DFT results

Compound  Symmetry  Case  Functional  Remark  ²⁹Si isotropic hyperfine coupling constant [MHz]  Anisotropic ²⁹Si hyperfine constant b (A∥ = a + 2b) [MHz]
beta-silicon nitride  P63/m, no. 176  Fe interstitial, charge +2, spin 2, about Ci symmetry, nucleus: Si with 4 N at 1.70 to 1.77 Å, 2.84 Å from the atom with the most spin, mean of 2 alike  PBEsol on HSE06 geometries  the isotropic part lacks core polarization  0.12  -0.61
silicon (Si)  -  C interstitial next to the H interstitial, charge 0, spin 1/2, about C1 symmetry, nucleus: Si with 1 C at 1.89 Å and 3 Si at 2.32 to 2.43 Å, 3.15 Å from the atom with the most spin  r2SCAN on HSE06 geometries  the isotropic part lacks core polarization  -55.5  -1.51
4H-silicon carbide  -  substitutional P on the Si site next to a C-site vacancy, 4H polytype, charge 0, spin 1/2, on the quasi-cubic site of C and the quasi-cubic site of Si, about Cs symmetry, nucleus: Si with 3 C at 1.89 Å, with the most spin  r2SCAN on HSE06 geometries  the isotropic part lacks core polarization  -479  -49.1
alpha-quartz SiO2  P3221  C on O's site, charge +1, spin 1/2, about C1 symmetry, nucleus: Si with 3 O at 1.58 to 1.86 Å and 1 C at 1.84 Å, part of the defect, 1.84 Å from the atom with the most spin  PBEsol on HSE06 geometries  this charge is never the stable one; the isotropic part lacks core polarization  47.2  -3.01
zincblende SiGe  -  H interstitial next to the O interstitial, an ordered alloy, charge 0, spin 1/2, about Cs symmetry, nucleus: Si with 4 Ge at 2.40 Å, 5.98 Å from the atom with the most spin  DD-PBE0 on HSE06 geometries  this charge is never the stable one; the isotropic part lacks core polarization  -25.2  -2.64
sinoite (disilicon dinitride oxide)  -  O-on-N antisite defect next to the H interstitial, charge -1, spin 1/2, about C1 symmetry, nucleus: Si with 1 O at 1.63 Å and 3 N at 1.73 Å, 4.99 Å from the atom with the most spin  PBEsol on HSE06 geometries  this charge is never the stable one; the isotropic part lacks core polarization  -30.9  -1.52
zircon-type hafnium silicate  -  H interstitial, charge 0, spin 1/2, about C2 symmetry, nucleus: Si with 4 O at 1.63 to 1.64 Å, 1.91 Å from the atom with the most spin, mean of 2 alike  HSE06  this charge is never the stable one; the isotropic part lacks core polarization  26.4  -1.57